compound  space group  theory  result
monoclinic C12H14AgN3O3S  Pc  r2SCAN+rVV10  elastic constant (C46) 3.1 GPa
orthorhombic Sr2PuS4  Pbam  HSE06  calculated least direct gap 1.74 eV
hexagonal InGa3Sn3  P63/m  r2SCAN  electrons per atom (filled shells, In 5s) 1.4; band centre from the Fermi level (filled shells, In 5s) -4.51 eV; electrons per atom (filled shells, In 5p) 1.7; band centre from the Fermi level (filled shells, In 5p) -4.04 eV; electrons per atom (filled shells, Ga 4s) 1.3; band centre from the Fermi level (filled shells, Ga 4s) -5.20 eV
rhombohedral ScB9N  R-3m  HSE06  calculated band gap 0.00 eV
orthorhombic Ca3Ni4P4  Immm  r2SCAN  formation energy -0.97 eV per atom
monoclinic Cs3Dy2ScTe6  C2/m  r2SCAN+rVV10  electron effective mass 0.52 electron masses
orthorhombic K2P2S6  Immm  r2SCAN+rVV10  shear modulus 7.0 GPa; Young's modulus 18.5 GPa; Poisson ratio 0.31; density 2.19 g/cm³; hydrostatic bulk modulus 15.8 GPa; universal anisotropy index 5.2
trigonal Ca3Te2S  P-3m1  r2SCAN+rVV10  bulk modulus 47 GPa
tetragonal Fe4Pd5Ag  P4/mmm  r2SCAN  unscreened plasma energy of free electrons 6.32 eV; least unscreened plasma energy over polarisations 5.80 eV; plasmonic quality −ε1/ε2 at 633 nm 0.32; sunlight absorbed by an opaque piece 34 %; daylight through a 10 nm film 23 %; width of hyperbolic range 0.00 eV
hexagonal Mn4ZnC2As  P-6m2  r2SCAN  electrons per atom (filled shells, As 4s) 1.6; band centre from the Fermi level (filled shells, As 4s) -12.22 eV; electrons per atom (filled shells, As 4p) 3.7; band centre from the Fermi level (filled shells, As 4p) -4.75 eV
rhombohedral Cs3RbK4Br8  R-3m  r2SCAN+rVV10  energy above hull 27 meV/atom; cohesive energy 3.15 eV/atom; density 3.33 g/cm³
monazite-type CaSeO4  P21/c  r2SCAN  electron mass (normal to the bc plane) 0.55 m_e; electron mass (along b) 0.57 m_e; electron mass (along c) 0.62 m_e
cubic ScCoPtGa  F-43m  r2SCAN  reflectance (450 nm) 44 %; reflectance (550 nm) 47 %; reflectance (633 nm) 48 %; reflectance (650 nm) 50 %
CaSc5Bi6  C2/m  r2SCAN+rVV10  formation energy -0.86 eV per atom
Zr2MnGa  P4/mmm  r2SCAN  magnetic moment 0.00 μB per atom
orthorhombic Pd5Cu6Au  Cmmm  r2SCAN  states at the Fermi level per eV per atom of its element (Pd 4d) 0.17; states at the Fermi level per eV per atom of its element (Cu 3d) 0.13; states at the Fermi level per eV per atom of its element (Au 5d) 0.035
orthorhombic SrAg2GeS4  Pmn21  r2SCAN+rVV10  nearest neighbours (Ge–S) 2.20 Å; nearest neighbours (Ag–S) 2.51 Å; nearest neighbours (Sr–S) 2.93 Å
orthorhombic CaAg4Al  Cmmm  r2SCAN  formation energy -0.22 eV per atom
AgMg2GeSe4  I-42m  r2SCAN+rVV10  log moment slope with log volume 2.02; hydrostatic bulk modulus 49.7 GPa
rhombohedral La2SeF4  R-3m  r2SCAN  mean Bader charge (La) 2.25 e; mean Bader charge (Se) -1.28 e; mean Bader charge (F) -0.81 e
tetragonal Pd7AuSb2  I4/mmm  r2SCAN  states at the Fermi level 0.35 per eV per atom
SrCaCuAl  R3m  r2SCAN+rVV10  shear modulus 8.3 GPa; Young's modulus 22.4 GPa; Poisson ratio 0.34; density 2.91 g/cm³; hydrostatic bulk modulus 22.3 GPa; universal anisotropy index 1.8
SbNSe  P21/c  r2SCAN+rVV10  hole mass (along c) 0.32 m_e; hole mass (along b) 0.42 m_e
LuCo6Ge6  P6/mmm  r2SCAN  resistivity times mean free path along worst axis 55.7 ×10⁻¹⁶ Ω m²
tetragonal La2Ir5P2  P4/mmm  r2SCAN  formation energy -0.83 eV per atom
triclinic C22H28N2NiO10  P-1  HSE06  calculated band gap 3.43 eV
tetragonal Hf2CrNi  P4/mmm  r2SCAN  calculated band gap 0.00 eV
tetragonal Ta3W2Ir  P4/mmm  r2SCAN  states at the Fermi level 0.71 per eV per atom
GdMgAg2  Fm-3m  r2SCAN  plasma frequency 4.81 eV; rms Fermi velocity 5.24 ×10⁵ m/s; resistivity times mean free path 12.2 ×10⁻¹⁶ Ω m²
LaSe2  Pma2  r2SCAN+rVV10  electron effective mass 0.42 electron masses
tetragonal MgMoRh6  P4/mmm  r2SCAN  nearest neighbours (Mo–Rh) 2.67 Å; nearest neighbours (Rh–Rh) 2.67 Å; nearest neighbours (Mg–Rh) 2.72 Å
monoclinic Ag2In4Ga  C2/m  r2SCAN  unscreened plasma energy of free electrons 6.40 eV; least unscreened plasma energy over polarisations 5.69 eV; lowest plasmon 10.85 eV; plasmonic quality −ε1/ε2 at 633 nm 1.3; sunlight absorbed by an opaque piece 19 %; daylight through a 10 nm film 17 %